Crystal & Space group & Case & Method & Remark & Result \\
\hline
double perovskite Sr2YSbO6 & - & T = 300 K & DFT-r2SCAN & - & lattice thermal conductivity 3.3 W/(m K); isotopically pure lattice thermal conductivity 3.3 W/(m K); lattice thermal conductivity in 100 nm grains 2.4 W/(m K); lattice thermal diffusivity 1.4 mm²/s; isochoric heat capacity 2.38 MJ/(m³ K); heat capacity weighted anharmonic linewidth percent of frequency 2.5 \\
RbAu(IO3)4 & C2 & - & DFT-r2SCAN & - & vibrational free energy (50 K) 61 meV/atom; vibrational free energy (100 K) 57 meV/atom; vibrational free energy (200 K) 42 meV/atom; vibrational free energy (298 K) 19 meV/atom; vibrational free energy (600 K) -88 meV/atom; vibrational free energy (1000 K) -285 meV/atom \\
Pb2VO2F5 & P-1 & - & DFT-r2SCAN & - & mean on site force constant (Pb) 93 N/m; mean on site force constant (V) 666 N/m; mean on site force constant (O) 249 N/m; mean on site force constant (F) 90 N/m \\
PtGeSeS2 & C2/m & - & r²SCAN + spin-orbit coupling & The undoped crystal's own electrons and holes change the coefficient by 10 μV/K or more up to 10¹⁸ per cm³ at 900 K, and the second set's often at heavier doping and lower temperature too. Those values hang on the gap, and on giving electrons and holes the same relaxation time. r2SCAN usually makes a gap too narrow. HSE06 gives these bands a gap of 1.72 eV & undoped conductivity over relaxation time (best conducting, 600 K) 9.1e-05 ×10¹⁸ per Ω m s; undoped conductivity over relaxation time (best conducting, 900 K) 0.0062 ×10¹⁸ per Ω m s; undoped conductivity over relaxation time (second, 600 K) 8.4e-05 ×10¹⁸ per Ω m s; undoped conductivity over relaxation time (second, 900 K) 0.0056 ×10¹⁸ per Ω m s; undoped conductivity over relaxation time (third, 600 K) 6e-05 ×10¹⁸ per Ω m s; undoped conductivity over relaxation time (third, 900 K) 0.0037 ×10¹⁸ per Ω m s \\
LaPd5 & P6/mmm & - & DFT-r2SCAN & - & mean phonon frequency (La) 77 cm-1; mean phonon frequency (Pd) 132 cm-1 \\
BaGd2NiO5 & Immm & T = 300 K & r²SCAN+U & - & cubic forces at classical thermal displacements percent of harmonic 15; four phonon percent of heat carrying phonons scattering 14; tunnelling percent of conductivity 14 \\
ThReB4 & Cmmm & - & HSE06 + spin-orbit coupling & - & undoped Seebeck coefficient (a, 300 K) -6 μV/K; undoped Seebeck coefficient (a, 600 K) -11 μV/K; undoped Seebeck coefficient (a, 900 K) -15 μV/K; undoped Seebeck coefficient (b, 300 K) -1 μV/K; undoped Seebeck coefficient (b, 600 K) 0 μV/K; undoped Seebeck coefficient (b, 900 K) 1 μV/K \\
γ-MnO2 & C2/m & T = 300 K & r²SCAN+U & - & median free path (heat carriers) 98 nm; median speed (heat carriers) 4.5 km/s; median lifetime (heat carriers) 20 ps \\
SrZnNi(PO4)2 & P-1 & T = 600 K & r²SCAN+U & - & lattice thermal conductivity within one 100 nm grain (a) 1.6 W/(m K); lattice thermal conductivity within one 100 nm grain (b) 1.3 W/(m K); lattice thermal conductivity within one 100 nm grain (c) 1.3 W/(m K) \\
Ag3PS4 & P-43n & - & r²SCAN + spin-orbit coupling & The undoped crystal's own electrons and holes change the coefficient by 10 μV/K or more up to 10¹⁸ per cm³ at 900 K, and the second set's often at heavier doping and lower temperature too. Those values hang on the gap, and on giving electrons and holes the same relaxation time. r2SCAN usually makes a gap too narrow. HSE06 gives these bands a gap of 1.86 eV & undoped Seebeck coefficient (900 K) -376 μV/K \\
RbCd(CO3)F & P-6c2 & - & DFT-r2SCAN & signs depend on the cell's orientation & ions' part of the Pockels coefficient (r22) -0.96 pm/V \\
Y4Te2SeS4 & C2/m & - & r²SCAN+rVV10 & - & rms displacement along one axis at 298 K (Y) 0.088 Å; rms displacement along one axis at 298 K (Te) 0.104 Å; rms displacement along one axis at 298 K (Se) 0.140 Å; rms displacement along one axis at 298 K (S) 0.089 Å \\
Ag2CuAlO4 & P2/m & - & DFT-r2SCAN & without LO-TO splitting & highest zone-center phonon frequency 664 cm-1 \\
dorallcharite (TlFe3(SO4)2(OH)6) & - & T = 300 K & r²SCAN+U & - & median free path (heat carriers) 14 nm; median speed (heat carriers) 1.9 km/s; median lifetime (heat carriers) 8.0 ps \\
Zn2MoO4(TeO3) & P21 & - & DFT-r2SCAN & - & elastic constant (C44) 28.3 GPa; elastic constant (C55) 25.1 GPa; elastic constant (C66) 29.6 GPa; elastic constant (C15) 8.2 GPa; elastic constant (C25) 10.6 GPa; elastic constant (C35) 9.9 GPa \\
SiOF2 & Pnna & holes & HSE06 + spin-orbit coupling & The holes are so heavy that they may hop rather than move in bands, which the calculation assumes & highest power factor over relaxation time (300 K) 9.2 ×10¹⁰ W/(m K² s); highest power factor over relaxation time (600 K) 15 ×10¹⁰ W/(m K² s); highest power factor over relaxation time (900 K) 18 ×10¹⁰ W/(m K² s) \\
C10H12O14Y2 & P-1 & electrons & r²SCAN + spin-orbit coupling & The electrons are so heavy that they may hop rather than move in bands, which the calculation assumes & Seebeck coefficient at 600 K (doping 1e+18 per cm³) -748 μV/K; Seebeck coefficient at 600 K (doping 1e+19 per cm³) -549 μV/K; Seebeck coefficient at 600 K (doping 1e+20 per cm³) -350 μV/K; Seebeck coefficient at 600 K (doping 1e+21 per cm³) -136 μV/K \\
SrZnO2 & Pna21 & - & DFT-r2SCAN & signs depend on the cell's orientation & piezoelectric strain coefficient (d15) -24.6 pC/N; piezoelectric strain coefficient (d24) -13.0 pC/N; piezoelectric strain coefficient (d31) -2.8 pC/N; piezoelectric strain coefficient (d32) -45.4 pC/N; piezoelectric strain coefficient (d33) 49.5 pC/N \\
InMoO4F & C2/m & - & DFT-r2SCAN & - & electron Frohlich coupling 4.92; electron polaron binding 298 meV; mean longitudinal polar phonon 56 meV \\
CaFe2O4-type BaGd2O4 & - & T = 300 K & DFT-r2SCAN & - & median free path (heat carriers) 29 nm; median speed (heat carriers) 2.4 km/s; median lifetime (heat carriers) 11 ps \\
trigonal K2GeF6 & - & hole carriers & r²SCAN + spin-orbit coupling & The holes are so heavy that they may hop rather than move in bands, which the calculation assumes & highest power factor over relaxation time (300 K) 15 ×10¹⁰ W/(m K² s); highest power factor over relaxation time (600 K) 15 ×10¹⁰ W/(m K² s); highest power factor over relaxation time (900 K) 14 ×10¹⁰ W/(m K² s) \\
Ba2EuNbO6 & C2/c & T = 300 K & DFT-r2SCAN & - & lattice thermal conductivity (a) 1.4 W/(m K); lattice thermal conductivity (b) 1.4 W/(m K); lattice thermal conductivity (c) 1.4 W/(m K) \\
AuSiP & R3m & - & DFT-r2SCAN & - & formation energy -0.24 eV/atom \\
CoMn2O6 & C2/m & at 600 K & r²SCAN+U+rVV10 & - & lattice thermal conductivity (a) 31 W/(m K); lattice thermal conductivity (b) 72 W/(m K); lattice thermal conductivity (c) 24 W/(m K) \\
perovskite SmVO3 & - & - & r²SCAN+U & without LO-TO splitting & highest zone-center phonon frequency 702 cm-1 \\
InAlSb2 & R3m & - & r²SCAN + spin-orbit coupling & The undoped crystal's own electrons and holes change the coefficient by 10 μV/K or more up to 10¹⁸ per cm³ at 900 K, and the second set's often at heavier doping and lower temperature too. Those values hang on the gap, and on giving electrons and holes the same relaxation time. r2SCAN usually makes a gap too narrow. HSE06 gives these bands a gap of 0.91 eV & undoped conductivity over relaxation time (600 K) 0.0029 ×10¹⁸ per Ω m s; undoped conductivity over relaxation time (900 K) 0.067 ×10¹⁸ per Ω m s \\
K2MgB4N4H20 & I41/a & - & DFT-HSE06 & - & electronic permittivity 2.33; refractive index 1.53; birefringence 0.004; reflectance below the gap 0.043; electronic polarisability 22.3 Å³ per formula unit \\
Mn3Pt & P-4m2 & - & DFT-r2SCAN & - & rms displacement along one axis at 298 K (Mn) 0.078 Å; rms displacement along one axis at 298 K (Pt) 0.071 Å \\
Bi4MgO8 & P1 & - & DFT-r2SCAN & - & electron Frohlich coupling 2.14; electron polaron binding 110 meV; electron polaron mass 1.3 m_e; mean longitudinal polar phonon 50 meV \\
TiV2Se4 & C2/m & at 600 K & DFT-r2SCAN & - & cubic forces at classical thermal displacements percent of harmonic 26; four phonon percent of heat carrying phonons scattering 9; tunnelling percent of conductivity 7 \\
Ca3MgSn2 & Ibam & T = 600 K & DFT-r2SCAN & - & frequency below which heat is carried (50%) 42 cm-1; frequency below which heat is carried (90%) 185 cm-1 \\
Ag3(SeO4)F & P-43m & - & DFT-r2SCAN & signs depend on the cell's orientation & piezoelectric strain coefficient (d14) 84.0 pC/N \\